DFT results

[r2SCAN+U shifted to the HSE06 gap] MnSnO₃ (space group No. 167): refractive index perpendicular to the c axis at 589 nm = 2.07, index of refraction along c at a wavelength of 589 nm = 2.02
[r2SCAN+rVV10 shifted to the HSE06 gap] C₁₁H₁₂N₄O (space group No. 15): refractive index at 589 nm nearly parallel to a* = 1.84, index of refraction along b at a wavelength of 589 nm = 1.85, refractive index at 7° from [001] at a wavelength of 589 nm = 1.91